Calculated properties

Crystal & Case & Theory & Remark & Stretched Si-Cl bond length in the TS geometry (bond breaking) [angstrom] & Rigid-slab imaginary frequency at the first-order saddle point, given as a positive number [cm⁻¹] & net Bader charge on the adsorbate in the activated complex [e] & ZPE correction to the forward barrier [eV] \\
\hline
reaction Si$_{2}$Cl$_{6}$* → SiCl$_{2}$SiCl$_{3}$* + Cl* on Ni-terminated δ-Ni$_{2}$Si(100) (axes b < a < c) precovered with 1.9 CH$_{2}$CHCH$_{2}$ per nm² & 1.05 nm² cell & rev-vdW-DF2 & the saddle is mainly another motion than the bond's breaking & 2.10 & 115 & -0.17 & -0.01 \\